Calculated properties

Calculations on W replacing Si in 3C-SiC (net magnetization 1 μB (q = +1), 2 μB (q = 0)) with HSE06 (remark: such energies were too low in their lab check) yield a vertical emission energy for recombination of a conduction band electron with the defect in charge state +1 of 0.16 eV, an E<sub>abs</sub> for electron photoemission to the conduction band from q = 0 (vertical) of 0.78 eV, a vertical photoluminescence energy for hole capture at charge 0 of 1.45 eV and a vertical photoionisation energy for hole release from charge state +1 of 2.07 eV. With HSE06 ΔSCF, we obtain for an O atom (bonded to 2 Si at 1.61 Å with an angle of 148°; 3.3 Å from the defect's centre; 0.8 Å into the amorphous SiO2 from the interface) at a Si dangling bond (backed by two Si and one Ge, a model of the Pb1 centre) (charge 0; spin moment 1 μB; 1.0 Å into the Si0.5Ge0.5 from the interface) in a stack of SiO<sub>2</sub> on the (001) surface of Si<sub>0.5</sub>Ge<sub>0.5</sub> constrained in plane to the silicon lattice (remark: atoms' shifts narrowly missed their lab check; one small model of the interface; the alloy is an ordered stand-in; the mean of any spin-split line) an O 1s BE shift vs. the same atom without the defect of -0.05 eV. Calculations on substitutional N on an O site near the amorphous Al<sub>2</sub>O<sub>3</sub>/amorphous In<sub>3</sub>GaZn<sub>2</sub>O<sub>8</sub> interface (a-In<sub>3</sub>GaZn<sub>2</sub>O<sub>8</sub> side, 0.1 Å from interface 1, local coordination 1 Al + 1 Ga + 1 In) with HSE06 (remark: one site in one model; includes a wider rearrangement of the stack; not converged with the cell's size; an unsure charge correction; its depth differs with its charge; this method missed its lab check) yield an ε(+5/+4) − E<sub>VBM</sub>, a-In<sub>3</sub>GaZn<sub>2</sub>O<sub>8</sub> of 1.16 eV, a trap depth below the conduction band of amorphous In<sub>3</sub>GaZn<sub>2</sub>O<sub>8</sub>, +5/+4 transition of 1.10 eV, an ε(+5/+4) − E<sub>VBM</sub>, a-Al<sub>2</sub>O<sub>3</sub> of 0.99 eV and a trap depth below the conduction band of amorphous Al<sub>2</sub>O<sub>3</sub>, +5/+4 transition of 4.45 eV. With TASK, we obtain for interstitial H near the interface of HfO2 on In-terminated InAs(001) (1.3 Å into the InAs from interface 1, the upper cation-terminated (001) face of InAs against HfO2, bonded to 1 O at charge +1, bonded to 1 O at charge -1) (remark: one site in one model; one charge is only metastable; the H stays a proton, with its electrons on the stack's own atoms; its depth differs with its charge; the same calculation in HSE06 missed its lab check) a +1/-1 trap level above the InAs valence band edge of 0.96 eV and a 0/-1 trap level above the InAs valence band edge of -0.57 eV. Calculations on Ca replacing Al adjacent to Ge replacing Al in alpha-Al<sub>2</sub>O<sub>3</sub> [R-3c] (charge -1, spin 1/2, about C3 symmetry, nucleus: Ca with 6 O at 2.07 to 2.29 Å, part of the defect, 2.88 Å from the atom with the most spin) with PBEsol on HSE06 geometries (remark: this charge is never the stable one; the isotropic part lacks core polarization) yield an a<sub>iso</sub> for calcium-43 of 0.73 MHz and an anisotropic ⁴³Ca hyperfine constant b (A∥ = a + 2b) of -0.11 MHz. With RPBE//rev-vdW-DF2, we obtain for the elementary step *H<sub>2</sub>O<sub>2</sub> → 2 *OH on Ir(111) in the presence of 7.8 preadsorbed CO species per nm² (A = 1.03 nm²) (remark: the layer rearranges into a higher form than its reference, and a lower one may exist; the reactant is unbound in this method, so this means little) an E<sub>TS</sub> − E<sub>IS</sub>, with the adsorbed reactant as initial state of 0.19 eV. Calculations on a Hf atom (bonded to 11 C and O, and to F of the surface) of intact adsorbed Hf(MeCp)2Me(OMe) on amorphous SiO2 with 4.1 F per nm² (coverage 0.69 per nm²) with HSE06 ΔSCF on r2SCAN+rVV10 geometries (remark: its lab check passed, but had no case like this; one small patch, and a learned potential made the glass; the surface is metastable, as it has a lower form; partly dissociated, with a bond stretched by over 18%; its calibration, in a metal, may not carry over; less sure for a transition metal in a compound) yield a Hf 4f7/2 binding energy (referenced to the vacuum level of the adsorbate-free surface, calibrated to one measured line) of 21.71 eV. With r2SCAN with half a core hole, we obtain for a random O atom in amorphous oxide with a metal composition of In:Ga:Zn = 5:1:3 (defectless) (remark: such values missed their lab check; a learned potential made the glass) an O K-edge XAS centroid (528–548 eV, 1 eV broadening, calibrated to the measured ZnO peak), averaged over the 5 sites bonded to 2 In and 1 Zn of 538.46 eV, an O K-edge XAS centroid (528–548 eV, 1 eV broadening, calibrated to the measured ZnO peak), averaged over the 10 sites bonded to 2 In and 2 Zn of 538.65 eV, an O K-edge XAS centroid (528–548 eV, 1 eV broadening, calibrated to the measured ZnO peak), averaged over the 8 sites bonded to 3 In and 1 Zn of 538.47 eV, a centre of gravity of the oxygen K-edge absorption spectrum over 528–548 eV, with 1 eV broadening and calibration to the measured peak of ZnO, averaged across the 3 sites with 1 In, 1 Ga and 2 Zn as bonded neighbours of 538.69 eV and an O K-edge XAS centroid (528–548 eV, 1 eV broadening, calibrated to the measured ZnO peak), averaged over the 3 sites bonded to 1 In and 3 Zn of 538.70 eV. With r2SCAN, we obtain for a free-standing 1.91 nm thick (110) film of ZrSi2 [Cmcm] (32 atomic layers, both faces Si-terminated and cut 0.37 Å above the next Si layer, 300 K, current along [1-10]) (remark: not checked against measurements) a ballistic conductance per unit width of 3.72 G₀/nm, a ballistic conductance per unit cross-sectional area of 0.151 ×10¹⁵ S/m², a ballistic conductance per unit area relative to bulk of 0.667 and a conductivity normalised by its bulk value at the same constant τ of 0.375. Calculations on WCl<sub>5</sub> adsorbed on CH<sub>3</sub>-terminated Si(111), with one CH<sub>3</sub> on each top Si atom (intact molecule, surface coverage 0.87 nm^-2) with r2SCAN+rVV10 (remark: the gap nearly closes, so it's sensitive to the cell and method) yield a net atoms-in-molecules (Bader) charge on the adsorbate of -0.30 e, a VL shift upon adsorption of 1.23 eV and an absolute Hirshfeld spin moment of the adsorbate of 1.31 μ_B. With RPBE, we obtain for a single iridium adatom at an A-type step, with its square microfacet, on Al(111) (remark: the same calculation in r2SCAN+rVV10 missed its lab check on metal adatoms; the adatom is metastable, as it's lower once it enters or rearranges the surface) an energy change on adsorbing a free atom at the step's foot (negative if bound) of -7.585 eV. With PBE0-D3(BJ)//ωB97X-D3(BJ) (ωB97X-V for some structures), we obtain for the gas-phase oxidative addition Ru(PhEt) + H2S → RuH(PhEt)(SH) (PhEt: ethylbenzene) (remark: the same calculation in ωB97M-V missed its lab check on activation energies) a transition-state enthalpy relative to the separated reactants at 298 K for the triplet pathway of -91.2 kJ/mol. Calculations on polar orthorhombic (Pca21) ZrO<sub>2</sub> with Lu on 6.25% of the cation sites and compensating vacancies on 1.56% of the O sites (epitaxially strained to the (001) plane of the polar phase at +2% biaxial strain, in its own lowest-energy orientation, single Zr<sub>30</sub>Lu<sub>2</sub>O<sub>63</sub> SQS) with HSE06 on r2SCAN+rVV10 geometries (remark: not checked against measurements) yield a highest occupied level relative to that of the polar Pca2_1 film, aligned at the anions of -0.02 eV and an E<sub>CBM</sub> − E<sub>CBM</sub>(polar Pca21 film), aligned at the anions of 0.04 eV. With LAK on r2SCAN geometries, we obtain for a Ga atom (bonded to 5 O; to 4 O without the defect; 3.43 Å from the defect) at interstitial H (charge -1; as H on metal; nearest metals Ga at 1.6 Å, Ga at 2.5 Å, Zn at 2.7 Å, Ga at 2.8 Å and Zn at 3.0 Å) in amorphous oxide of Ga and Zn in the atomic ratio 1:1 (remark: such values missed their lab check; a learned potential made the glass; usually not the lowest form at this charge; includes a lasting rearrangement of the glass) a ⁷¹Ga C_Q of -21.5 MHz. With HSE06-D3//r2SCAN+rVV10, we obtain for InMe3 adsorbed on Ge(111), with one H on each top Ge atom (coverage 0.80 per nm², reacted: split into InC2H6 (on Ge) and CH4 (with H from the surface, unbound), 1 In-C bond opened) (remark: not checked against measurements; other products may be lower) an energy change on reactive adsorption of the gas-phase molecule (negative if exothermic) of -1.79 eV. With HSE06 on r2SCAN geometries, we obtain for a Ga atom (with a share of the trapped electrons; neighbours O at 1.89, 1.93 and 1.95 Å; nearest metal In at 2.71 Å; 1.59 Å from the defect) at an O vacancy (charge 0; the missing O was bonded to 1 In and 2 Ga; nearest metals Ga at 1.6 Å, In at 1.7 Å, Ga at 1.9 Å, Ga at 3.0 Å and Ga at 3.4 Å) in amorphous In-Ga oxide (In:Ga = 1:2) (remark: such values missed their lab check; a learned potential made the glass) a ⁷¹Ga C_Q of 15.3 MHz and an electric field gradient asymmetry parameter of 0.26. With HSE06 on r2SCAN geometries, we obtain for an In atom (bonded to 6 O; 2.59 Å from the defect) at interstitial H (charge +1; as a hydroxyl; nearest metals Ga at 2.5 Å, In at 2.6 Å, Ga at 2.6 Å, Ga at 2.7 Å and In at 2.8 Å) in amorphous oxide of In and Ga in the atomic ratio 1:5 (remark: such values missed their lab check, which had only other elements; a learned potential made the glass) a QCC C_Q for In-115 of -291 MHz. Calculations on Ga replacing P in InP (charge -1, spin 1/2, about C1 symmetry, nucleus: In with 1 Ga at 2.55 Å and 3 P at 2.57 to 2.62 Å, 2.55 Å from the atom with the most spin) with r2SCAN on HSE06 geometries (remark: the isotropic part lacks core polarization; in a test radical the isotropic part was over 25% off the all-electron value) yield a ¹¹⁵In isotropic hyperfine constant of 223 MHz and a b(¹¹⁵In) (A∥ = a + 2b) of 25.1 MHz. With r2SCAN+rVV10, we obtain for substitutional Si on the Se site in freestanding GaSe monolayer (remark: a lower bound, as the guest's own compounds aren't counted; not checked against measurements) a formation energy in charge state 0, Ga-rich conditions, with Si in equilibrium with diamond-structure Si of 1.81 eV and a formation energy in charge state 0, Se-rich conditions, with Si in equilibrium with diamond-structure Si of 3.07 eV. With HSE06, we obtain for Ba replacing Hf adjacent to W replacing Hf in monoclinic HfO<sub>2</sub> [P2<sub>1</sub>/c] (charge -2, spin 1, about C1 symmetry, nucleus: W with 7 O at 1.94 to 2.27 Å, part of the defect and with the most spin) (remark: transition-metal guests' couplings missed their lab check; the orbital term is left out, and may be large; the isotropic part lacks core polarization; in a test radical the isotropic part was over 25% off the all-electron value) an anisotropic ¹⁸³W hyperfine coupling constant b (A∥ = a + 2b) of -9.02 MHz. With PBEsol on HSE06 geometries, we obtain for the Ir interstitial in GaAs (charge +2, spin 1/2, about Cs symmetry, nucleus: As with 4 Ga at 2.45 to 2.46 Å, 6.16 Å from the atom with the most spin, mean of 2 alike) (remark: the isotropic part lacks core polarization; in a test radical the isotropic part was over 25% off the all-electron value) an isotropic part of the ⁷⁵As hyperfine interaction of 44.6 MHz and an axial hyperfine interaction parameter b for ⁷⁵As (where A∥ = a + 2b) of 6.13 MHz. With optB86b-vdW, we obtain for top-layer HfSSe (Se-Hf-S from the bottom) over bottom-layer GaSe, AbbA BcA stacking (stacking order: bottom → top, anions: uppercase, in-plane lattices: strained to match) (remark: not checked against measurements) a computed bandgap energy of 0.8 eV. With ωB97M-V/C-PCM//B3LYP-D4, we obtain for Sn–O bond cleavage in Sn(OH)<sub>3</sub>-OSn(OH)<sub>3</sub> (a cluster model of SnO<sub>2</sub>) by H<sub>2</sub>O<sub>2</sub> in aqueous solution with the reagent's O–O bond left intact (3 added explicit waters, c(etchant) = 1 mol/L, via initial addition of the new group to the metal) (remark: this method missed its lab check; includes the metal's uptake of water; the metal may hold too few waters; forms with a further bridge, which can be much lower, were left out) a Gibbs free energy of TS3 (Sn-O bond cleavage) relative to the separated reactants at 25 °C of -48.2 kJ/mol and a ΔG<sub>PC</sub> relative to isolated reactants (T = 25 °C) of -49.1 kJ/mol. With ωB97M-V/C-PCM//B3LYP-D4, we obtain for Si-Br scission by HF<sub>2</sub>⁻ (aq., Si(SiH<sub>3</sub>)<sub>3</sub>-Br cluster for post-halogen-etch Si) (+1 explicit H2O, [etchant] = 1 M, associative route) (remark: this method missed its lab check; rough, as its top isn't a saddle; with so few waters the barrier may be far off) a free energy of activation ΔG<sub>act</sub> (25 °C, max. rise from reactants or any prior minimum) of 31.7 kJ/mol and a log10 of the per-bond transition state theory rate in s⁻¹ at 25 °C in 1 M etchant of 7.2.